ordered Sn0.25Si0.75O2 (Cmmm), -2.4% strain applied along the [001] axis / LDA / lattice constant a: 6.057 Å / lattice constant b: 6.203 Å / lattice constant c: 5.505 Å / density: 5.314 g/cm³ / mean distance to the nearest neighbour: 1.787 Å / shortest distance from Sn to its first shell of neighbours: 1.960 Å
InScO3 (R32) / GGA-PBE (remark: doubtful) / hole mass (harmonic mean over directions): 1.473 m_e
ZrSn3S6Te2 (Cm) / PET-OMAD-S (machine-learned potential) / shear modulus (Hill average): 13.84 GPa / Young's modulus (Hill average): 36.57 GPa / Poisson's ratio (Hill average): 0.321 / longitudinal speed of sound in a polycrystal: 3.293 km/s / transverse speed of sound in a polycrystal: 1.689 km/s / elastic Debye temperature: 191.3 K
SnGeSb4Se8 (C2/m) / r²SCAN / calculated band gap: 0.16 eV
Ga7PAs6 (R3), cell parameters taken from In7PAs6 / r²SCAN / mean distance to the nearest neighbour: 2.607 Å / mean distance from the Ga site to its 4 nearest neighbours: 2.632 Å
NdPtSn (P-62m) / GGA-PBE (remark: doubtful) / density of states within about 0.2 eV of the Fermi level: 1.271 states/eV per atom / spin polarisation near the Fermi level: 74.00 %
SnSi2O6 (C2), +1% strain applied along the [001] axis / MACE-MPA-0 (machine-learned potential) / volume: 15.0 Å³ per atom
In6Te3SeS2, sheet / LDA (remark: doubtful) / electron affinity: 4.56 eV
klockmannite CuSe (P63/mmc) / GGA-PBEsol / lattice constant a: 3.965 Å / lattice constant c: 17.17 Å / density: 6.073 g/cm³ / mean distance to the nearest neighbour: 2.350 Å [experiment: a = 3.94, c = 17.25 Å (covellite type (B18)), density 6 g/cm³]
MgSnZn2O4 (Pm) / HSE06@PBE / calculated band gap: 1.91 eV
GaAs (Fm-3m), on the lattice of InAs / GGA-PBEsol / mean distance to the nearest neighbour: 2.827 Å / mean distance from the Ga site to its 6 nearest neighbours: 2.827 Å
IrAl (P3m1), -1% biaxial strain in the (0001) plane / r²SCAN / density of states within about 0.2 eV of the Fermi level: 0.489 states/eV per atom
GaAlO3 (R3c), at 10 GPa / GGA-PBEsol / mean electron mass: 0.35 electron masses
ZrSi7C8 (P3m1) / PET-OMat-S (machine-learned potential) / energy of formation: -0.16 eV per atom
Bi2IrCoO6 (P4mm) / LDA (remark: doubtful: it includes the strain energy of another functional's geometry) / energy of formation: -1.23 eV per atom
SbAl2BN4 (Cm), at 5 GPa / GGA-PBE / density of states within about 0.2 eV of the Fermi level: 0.118 states/eV per atom
TiPtSTe3, nanosheet, -1.5% in-plane biaxial strain / GGA-PBEsol (remark: doubtful) / work function: 4.38 eV
AgInPCl (P-6m2) / SevenNet-0 (machine-learned potential) / volume: 26.5 Å³ per atom
Mn2CoPt (P4/mmm) / SevenNet-l3i5 (machine-learned potential) / elastic constant C44: 104.5 GPa / Poisson's ratio (Hill average): 0.336 / longitudinal speed of sound in a polycrystal: 4.895 km/s / transverse speed of sound in a polycrystal: 2.435 km/s / elastic Debye temperature: 340.3 K
TaNb2FeC2 (P63/mmc) / GGA-PBE / lattice constant a: 3.137 Å / lattice constant c: 18.20 Å
MnTe (Cmc21) / MACE-MPA-0+D3(BJ) (machine-learned potential) (remark: doubtful) / bulk modulus: 31 GPa [experiment: MnTe (P63/mmc): bulk modulus 54 GPa]
SbAuNiSn (P3m1) / GGA-PBE / density: 10.04 g/cm³ / mean distance to the nearest neighbour: 2.670 Å / lattice constant a: 4.183 Å / lattice constant c: 5.416 Å / mean distance from the Sb site to its 6 nearest neighbours: 2.778 Å
GaAl5 (C2/m) / GGA-PBEsol / volume: 16.3 Å³ per atom
YAlO3 (R32), +1.2% strain applied along the [1-100] axis / GGA-PBEsol / lowest optical phonon at the zone centre (negative if imaginary): 122.7 cm⁻¹